Calculated properties

r2SCAN predicts that LuU2SbO4 (P4/mmm, tetragonal) has a cell volume per atom of 16.5 Å³ per atom. r²SCAN+rVV10 predicts that CsPdBr3 (P63/mmc, hexagonal) has a magnetic moment of 0.00 μ_B/atom. r²SCANh gives tetragonal calcium titanate a calculated smallest direct gap of 3.61 eV, a ρ of 4.07 g/cm³ and an energy above the convex hull of competing phases of 17 meV per atom. In the lab, CaTiO3 (orthorhombic perovskite, Pnma) shows a smallest direct gap of 3.5 eV (Gamma-Gamma, approximate). In the lab, CaTiO3 (perovskite, Pnma) shows a density of 4.0439 g/cm³ (X-ray). r²SCAN+U gives triuranium octaoxide (U3O8) (Ama2, orthorhombic) a highest magnetic moment on any atom of 0.89 μB, a Js of 0.00 T and a FM stabilisation energy against the most favourable competing order of -45 meV per magnetic atom. PBE predicts that LiAg3Te2 (P21, monoclinic) has a ρ of 7.01 g/cm³, an energy above the convex hull of competing phases of 12 meV per atom, a cohesion energy of 2.63 eV atom⁻¹ and a Fermi-level density of states of 0.004 per eV per atom. r2SCAN predicts that tribarium tungstate (Ba3WO6) (Fm-3m, cubic) has a ρ of 6.62 g/cm³, an energy above the convex hull of competing phases of 106 meV per atom and a cohesion energy of 5.95 eV atom⁻¹. r²SCAN+rVV10 gives Rb2RuBr4F2 (I4/mmm, tetragonal) a ρ of 4.15 g/cm³, an energy above the convex hull of competing phases of 29 meV per atom and a cohesion energy of 3.41 eV atom⁻¹. r2SCAN predicts that InNb(PO4)2 (C2/m, monoclinic) has a ρ of 3.50 g/cm³, an energy above the convex hull of competing phases of 78 meV per atom and a cohesion energy of 5.55 eV atom⁻¹. r²SCAN+U gives Cr3O8 (P-1) a calculated smallest direct gap of 0.88 eV. r2SCAN gives Li5ReO6 (C2/m, monoclinic) an incompressibility of 94 GPa. r2SCAN gives Be2(SO4)F2 (I-42d) an energy above the convex hull of competing phases of 3 meV per atom. r2SCAN gives Li3Ru4O9 (C2/m, monoclinic) a highest magnetic moment on any atom of 0.87 μB, a Js of 0.22 T, an absolute spin polarisation at the Fermi level of 97 % and a FM stabilisation energy against the most favourable competing order of 14 meV per magnetic atom. r2SCAN gives Na2CuPd2O4 (Cm, monoclinic) an enthalpy of formation of -0.99 eV atom⁻¹. r2SCAN gives Cs3CuAg2P2 (C2/m, monoclinic) a ρ of 4.98 g/cm³, an energy above the convex hull of competing phases of -1 meV per atom and a cohesion energy of 2.71 eV atom⁻¹. HSE06 gives antifluorite Rb2S (Fm-3m) a calculated smallest direct gap of 3.38 eV. HSE06 gives Rb2LiLuF6 (Fm-3m, cubic) a calculated electronic band gap of 9.20 eV. r²SCAN+U predicts that Li3Ni4Al3O10 (P2/m, monoclinic) has an enthalpy of formation of -2.31 eV atom⁻¹. r2SCAN predicts that Sr2ScPaO6 (Fm-3m, cubic) (spin polarization neglected) has an enthalpy of formation of -3.56 eV atom⁻¹. r²SCAN+rVV10 gives BaFeGaO4 (C2) a ρ of 4.92 g/cm³ and a cohesion energy of 5.40 eV atom⁻¹. r²SCAN+U predicts that Hg2FeWO6 (Imm2, orthorhombic) has a calculated smallest direct gap of 1.48 eV. PBEsol predicts that TiCrAs2 (P-3m1, trigonal) has an enthalpy of formation of -0.56 eV atom⁻¹. r²SCAN+rVV10 predicts that TiCl3 (P-1) has a highest magnetic moment on any atom of 0.62 μB and a Js of 0.00 T. r2SCAN predicts that SrAl2ThO6 (I4/mmm) has a magnetic moment of 0.00 μ_B/atom. PBE gives cubic potassium borohydride (F-43m, cubic) a calculated electronic band gap of 6.20 eV.